compound & space group & method & formation energy [eV/atom] \\
\hline
ordered Ga0.6Al0.4Bi & I-4m2, tetragonal & LDA & 0.0 \\